Ge2SnClF7 [Cm] by rev-vdW-DF2 -> formation energy referenced to the C2/m phases of Ge2SnF8 and Ge2SnCl8 20.08 meV/atom